Calculated properties

## monoclinic ZrO2 (P21/c), interstitial Zr, charge -1, spin 1/2, about C1 symmetry, nucleus: Zr with 7 O at 2.04 to 2.29 Å, 3.37 Å from the atom with the most spin
HSE06 results
remark: hardly checked against measurements for such a metal; much of the isotropic part may be the PAW potential's error; the isotropic part is numerically unsure by about 3 MHz; the orbital term is left out, and may be large; the isotropic part lacks core polarization
smallest-magnitude principal value of the ⁹¹Zr hyperfine tensor: -9.91 MHz
⁹¹Zr principal hyperfine coupling constant of intermediate magnitude: -10.5 MHz
largest-magnitude principal value of the ⁹¹Zr hyperfine tensor: -11.4 MHz

## ordered Hf0.5Zr0.5O2 (Pc), interstitial nitrogen atom, polar orthorhombic phase, Hf and Zr in alternate (001) planes, charge +2, spin 1/2, about C1 symmetry, nucleus: Zr with 6 O at 2.06 to 2.25 Å and 1 N at 2.16 Å, 2.16 Å from the atom with the most spin
HSE06 results
remark: the isotropic part is numerically unsure by about 3 MHz; the isotropic part lacks core polarization
smallest-magnitude principal value of the ⁹¹Zr hyperfine tensor: 4.59 MHz
⁹¹Zr principal hyperfine coupling constant of intermediate magnitude: 5.98 MHz
largest-magnitude principal value of the ⁹¹Zr hyperfine tensor: 6.41 MHz